Computed values

- c-Si, iron–hydrogen defect pair (Fe_i–H_i), charge +2, spin 3/2, about Cs symmetry, nucleus: Si with 4 Si at 2.34 to 2.36 Å, 4.54 Å from the atom with the most spin: PBEsol on HSE06 geometries spin density integrated over the atom's Voronoi cell 0.016 electrons